Simulation summary

orthorhombic CoGeTe (Pbca), neutral tellurium vacancy defect, 24-atom supercell | DFT (r2SCAN) | average displacement of first-nearest-neighbor atoms away from the defect site: 0.148 Å | displacement d$_{max}$ of the most displaced host atom: 0.220 Å
orthorhombic barium copper hafnium selenide BaCu$_{2}$HfSe$_{4}$(001) surface (I222), film 4.2 angstroms in thickness | DFT-PBEsol | ionization potential (IP): 5.41 eV
monoclinic SrH$_{2}$PbO$_{2}$Br$_{2}$ (Cm), nitrogen dopant on an oxygen site (2-fold site), on 1 of 16 sublattice sites | MS0 | net spin magnetisation per cell: 1 Bohr magnetons | largest atomic spin magnetic moment: 0.548 Bohr magnetons
cubic Ag$_{3}$AsSe$_{4}$ (P$\bar{4}$3m) | r²SCAN+rVV10 | mean density of states in a window of roughly ±0.4 eV centred on E$_{F}$: 0.385 states/eV per atom